According to PBEsol+DMFT, SrNi2O6 (P-31m) has a largest lasting moment of a d shell in the paramagnet of 0.130 μB, a largest instantaneous moment of a d shell of 1.255 μB and a mass enhancement of the quasiparticles of 1.089.

According to DFT (PBEsol), MoNbW5 (Fmm2, No. 42) (+0.75% equibiaxial strain in (001)) has a volume of 16.0 Å³ per atom.

According to PET-OMAD-S (machine-learned potential), Na2S2Sr (P-3m1, No. 164) has a formation energy of -1.51 eV per atom.

According to r2SCAN meta-GGA, MgO6Zn5 (C222, No. 21) (-1.6% equibiaxial strain in (010)) has a volume of 11.8 Å³ per atom.